First-principles data

With rVV10, we obtain for an isolated sheet of Eu3Bi2S4F4 (I4/mmm) (1 layer) a mean NN distance of 2.586 Å, a thickness excluding van der Waals radii of 12.77 Å and an a-axis lattice constant of 4.095 Å.

With GAM, we obtain for a boron dopant on a silicon site in V2Si2O7 (C2/m) (1 in 6) (remark: doubtful: it includes the strain energy of another functional's geometry) a substitution energy of 2.47 eV.

With DFT-r2SCAN, we obtain for the (010) surface of MgVO3 (Cmcm) (10.1 Å film) a maximum site-projected spin moment of 0.802 Bohr magnetons.

With PBEsol+DMFT, we obtain for LaCoNiP2 (I-4m2) a calculated band gap E_g of 0.00 eV.

Calculations on a silicon dopant on an indium site (site 3 of 6) in a sheet of In6Ga2TeSe7 (1 in 12) with DFT-PBEsol (remark: doubtful) yield a work function φ of 3.87 eV.

With DFT-PBEsol, we obtain for Ti3V2Al (Cmmm) a polycrystalline shear wave velocity of 2.676 km s⁻¹ and a θ_D from the mean sound velocity of 364.2 K.

With DFT-HSE06, we obtain for an aluminum dopant on a silicon site in CaZn2Si2 (I4/mmm) (1 in 10) a N(E) within ~0.4 eV of E_F of 0.155 states/eV per atom.

Calculations on a lead dopant on an aluminum site in SrAl2P2 (P6_3/mmc) (1 in 12) with DFT-PBEsol (remark: doubtful) yield a total spin moment m_s of the cell of 0.249 Bohr magnetons and a maximum site-projected spin moment of 0.017 Bohr magnetons.

Calculations on the (100) surface plane of YBiSe (P4/nmm) (10.6 Å film) with MACE-MPA-0 (machine-learned potential) yield a surface formation energy of 0.39 J m⁻².

Calculations on a gallium dopant on a silicon site (next to 3 Ge, 3 Mo, 2 Si and 2 Ta) in TaMo3Ge4Si4 (Pm) (1 in 8) with optPBE-vdW yield a N(E) within ~0.4 eV of E_F of 0.320 states/eV per atom.

With rVV10, we obtain for Sr2Pb4I11Br (Pm) a m_e* of 0.34 m₀.

With DFT-r2SCAN, we obtain for a magnesium dopant on a scandium site in ScGaAlN3 (Cmc2_1) (1 in 4) a calculated largest gap near E_F of 3.390 eV and a calculated HOMO-LUMO gap of 0.000 eV.

With DFT-PBEsol, we obtain for In6P4SbAs (Pm) a formation energy referenced to the Pmm2 phases of In3P2As and In3P2Sb of 0.541 meV atom⁻¹.

With DFT-r2SCAN, we obtain for NbFe3Ga2 (P-3m1) (remark: doubtful) an elastic constant C11 of 237.5 GPa, an elastic constant C12 of 98.23 GPa, an elastic constant C13 of 59.06 GPa, an elastic constant C33 of 281.0 GPa and an elastic constant C44 of -11.62 GPa.

With DFT-r2SCAN, we obtain for the (010) surface plane of Ca7Pd2Au2 (Imm2) (15.2 Å film) a surface formation energy of 0.75 J m⁻².

Calculations on Ru substituting for Cu in CuBC4N4 (P-43m) (1 in 4) with DFT-PBEsol yield a calculated HOMO-LUMO gap of 1.210 eV.